Task: estimate the DFT (r2SCAN) result for the (010) face of GaAlAs2 in Cm, No. 8 (11.9-Å-thick slab).
Answer: E_vac − E_CBM 3.8 eV

Q: What does PW91 give for the (010) surface of TiNbGe2 in Cmmm (9.4 Å film)?
A: The N(E) within ~0.2 eV of E_F is 0.676 states/eV per atom.